First-principles data

Crystal & Space group & System & Theory & Remark & Result \\
\hline
amorphous ZrSiO4 with one added Mg atom & - & q = +2 e, averaged over the simulation cells & r²SCAN & a learned potential made the glass & Bader charge of Mg at the migration saddle point 1.76 e; total magnetic moment at the transition state of migration 0.0 μB; closest-atom distance from Mg in the transition-state configuration for migration 1.94 Å; transition-state strain energy of the glass matrix for migration 2.50 eV \\
IrSi & Pnma, No. 62 & Mg_i migration, cell setting with b < a < c & r²SCAN & - & net Bader charge of the Mg atom in the transition state 1.60 e; transition-state magnesium magnetic moment 0 μB; V_rel (saddle point) 18.8 Å3; minimum Mg-Si distance at the transition state 2.39 Å; minimum Mg-Ir distance at the transition state 2.46 Å \\
B1 MgO & - & F_O–Na_Mg, q = 0 & r²SCAN & - & Mg Bader charge averaged over 4 atoms located 2.4 Å from the center of the defect 1.67 e; O Bader charge averaged over 4 atoms located 2.5 Å from the center of the defect -1.65 e; Bader effective charge of an individual Mg atom at a distance of 3.2 Å from the defect center 1.67 e; Bader effective charge of an individual O atom at a distance of 3.3 Å from the defect center -1.65 e; O Bader charge averaged over 4 atoms located 3.7 Å from the center of the defect -1.67 e \\